DFT-r2SCAN predicts that a Sr-on-Ba substitution (Sr_Ba) (site 2 of 2) in MnBa₂O₃ [C2/c, no. 15] (1-in-8 replacement) (remark: not the ground state) has a substitution energy E_sub of 0.0 eV. DFT-HSE06 gives a sheet of TlMoOI₄ [C2, no. 5] (3-layer stack) (remark: not the ground state) a magnetic moment of 0.1 μB/atom.